Simulation summary

| formula | space group | functional | remark | result |
|---|---|---|---|---|
| cubic Nb7Ge | Pm-3, no. 200 | PBEsol | - | ν_H 0.329; polycrystalline longitudinal elastic wave velocity v_l 5.667 km s⁻¹; polycrystalline shear wave velocity 2.863 km s⁻¹; elastic-constant Debye temperature T_D 369.7 K |
| orthorhombic MgZr3 | Cmcm, no. 63 | PET-MAD-S 1.6 (machine-learned potential) | - | lowest q = 0 optical phonon frequency ν_opt (minus sign if imaginary) 72.53 cm-1 |
| monoclinic LiHF | C2/m, no. 12 | PBEsol+D4 | - | calculated lowest direct bandgap 7.227 eV |
| tetragonal La4Pb3SiO4 | I4mm, no. 107 | GAM | - | heat of formation -1.7 eV atom⁻¹ |
| trigonal Ta5TiCN5 | P3m1, no. 156 | PBEsol | - | lowest q = 0 optical phonon frequency ν_opt (minus sign if imaginary) 64.68 cm-1; phonon-induced electrical resistivity parallel to the basal plane at 300 K 16.96 μΩ cm; phonon-limited resistivity along the c axis at 300 K 203.5 μΩ cm; electron-phonon coupling constant λ 0.296; 300 K electron mean free path 7.660 nm |
| CuGeAsTe | R3m | PET-OMAD-S (machine-learned potential) | without LO-TO splitting | highest-frequency Γ mode without LO–TO splitting 243 cm-1 |
| trigonal Mo3Ta2NbC6 | P-3m1, no. 164 | PBEsol | - | incompressibility 347 GPa |
| trigonal In4Al2AsBi5 | P3m1, no. 156 | r2SCAN | without LO-TO splitting | highest-frequency Γ mode without LO–TO splitting 278 cm-1 |